DFT results

| formula | space group | case | theory | result | measured |
|---|---|---|---|---|---|
| C14H14N4O6 | No. 2 | 1.5 GPa | RS-DDH | calculated lowest direct bandgap 4.900 eV | - |
| C5H4O3 | No. 14 | 2 GPa | HSE06+D3 | calculated lowest direct bandgap 4.559 eV; hole effective mass (harmonic mean over directions) 6.399 mₑ | - |
| ScAgHfS4 | No. 74 | uniaxial strain ∥ [010]: -3% | DD-PBE0 | calculated lowest direct bandgap 1.418 eV | - |
| C18H8N4O2 | No. 12 | - | HSE06+D3(BJ) | calculated lowest direct bandgap 2.815 eV | - |
| CsLiTeBr4Cl2 | C2 | at 8 GPa | evGW0@r2SCAN | calculated lowest direct bandgap 3.739 eV | - |
| dimorphite (As4S3) | - | -0.5% isotropic strain within the (001) plane | DD-r2SCANH | calculated lowest direct bandgap 3.533 eV | - |
| Hg3Zn5S5Se3 | P3m1 | +1% biaxial strain in the (0001) plane | HSE12 | calculated lowest direct bandgap 1.070 eV | - |
| CaIn2SiO6 | No. 9 | -1.2% isotropic strain within the (001) plane | r2SCAN0 | calculated lowest direct bandgap 4.940 eV | - |
| ZrS3 | P21/m | -1.5% uniaxial strain along [001] | SCAN0 | calculated lowest direct bandgap 3.004 eV | unstrained ZrS3 (ZrSe3 type, P21/m): smallest direct gap = 2.57 eV (single crystal, E perpendicular to b, optical absorption) |
| FePtF6 | P-31c | no spin | mBEEF | calculated lowest direct bandgap 0.463 eV | - |
| SrCd2As2 | No. 164 | - | DFT (PBEsol) | calculated lowest direct bandgap 0.187 eV | - |
| orthorhombic BaTiO3 | - | - | HSE06 hybrid DFT | calculated lowest direct bandgap 4.189 eV | BaTiO3 (tetragonal, P4mm): smallest direct gap = 3.13 eV (single crystal, 298 K, from k^2 extrapolation, optical absorption edge) |